MoReO₆ [#74], at 4.5 GPa
functional: r2SCAN
remark: doubtful: two programs disagree under PBEsol
mean distance from the Re site to its 5 nearest neighbours: 1.847 Å